DFT results

SnAs, ultrathin sheet | PBEsol | ionization energy 5.41 eV